## post-perovskite calcium ruthenium trioxide
PBEsol+DMFT results
largest paramagnetic-state d-shell local moment at long times: 1.548 Bohr magnetons
largest instantaneous d-shell moment m_inst: 1.982 Bohr magnetons

## Co2 Mn1 Sn1 [P4/mmm, #123]
PBEsol+DMFT results
largest paramagnetic-state d-shell local moment at long times: 3.530 Bohr magnetons
largest instantaneous d-shell moment m_inst: 3.681 Bohr magnetons